Simulation summary

ZrPtSi2 (Cmcm); DFT (PBEsol) (remark: without LO-TO splitting); top optical phonon: 475 cm⁻¹
Y3Ni2AuIn3 (P-62m); PET-OMat-S (machine-learned potential) (remark: without LO-TO splitting); top optical phonon: 174 cm⁻¹
PdAu4Ag4 (I4/mmm); PET-MAD-S 1.6 (machine-learned potential) (remark: without LO-TO splitting); top optical phonon: 140 cm⁻¹
Co3NiCu3 (Imm2); PET-OMat-S (machine-learned potential) (remark: without LO-TO splitting); top optical phonon: 259 cm⁻¹
Ni3AuBi8 (R-3); DFT (PBEsol) (remark: without LO-TO splitting); top optical phonon: 201 cm⁻¹
Sr4Ca3 (I4/mmm); DFT (PBEsol) (remark: without LO-TO splitting); top optical phonon: 154 cm⁻¹
ScTiCu4Al2 (I41/amd); DFT (PBEsol) (remark: without LO-TO splitting); top optical phonon: 318 cm⁻¹
BaTiBi3 (P63/mmc); PET-OMAD-S (machine-learned potential) (remark: without LO-TO splitting); top optical phonon: 217 cm⁻¹
Ba4Au3 (R-3m); PET-OMat-S (machine-learned potential) (remark: without LO-TO splitting); top optical phonon: 84 cm⁻¹
V3Rh7 (C2/m); SevenNet-l3i5 (machine-learned potential) (remark: doubtful: it relaxed to a cell whose proportions differ from the given one's by over 8%; without LO-TO splitting); top optical phonon: 240 cm⁻¹
Ti4RhCo (P4/mmm); DFT (PBEsol) (remark: without LO-TO splitting); top optical phonon: 338 cm⁻¹
Fe7Co (Fmmm); EAM (force field) (remark: without LO-TO splitting); top optical phonon: 279 cm⁻¹